| crystal | functional | result |
|---|---|---|
| Hg0.4375Mg0.5625Te/indium antimonide interface on a (110) InSb substrate | HSE06 with spin–orbit coupling | valence band step from InSb to Hg0.4375Mg0.5625Te -0.795 eV; calculated band gap E_g of Hg0.4375Mg0.5625Te 1.295 eV; calculated band gap E_g of InSb 0.077 eV |
| lanthanum scandate/Ca0.5Pb0.5HfO3 interface on a (001) LaScO3 substrate | a dielectric-dependent hybrid with spin–orbit coupling | valence band step from Ca0.5Pb0.5HfO3 to LaScO3 -1.025 eV; calculated band gap E_g of LaScO3 6.168 eV; calculated band gap E_g of Ca0.5Pb0.5HfO3 4.388 eV |